Calculated properties

When rhombohedral ordered MgS0.5Se0.5 (R-3m) is calculated with DFT-PBE, the average volume per atom is 19.4 Å³/atom.
We ran DFT-PBE on tetragonal Y2Sc2GaN5 (I4/mmm) and found that its average volume per atom is 12.7 Å³/atom.
We ran DFT-PBEsol on zinc-blende Si0.5Ge0.5 and found that its average volume per atom is 21.2 Å³/atom.
We ran DFT-PBEsol on Sr5Bi3 (P63/mcm) (+1.5% uniaxial strain along [11-20]) and found that its average volume per atom is 37.6 Å³/atom.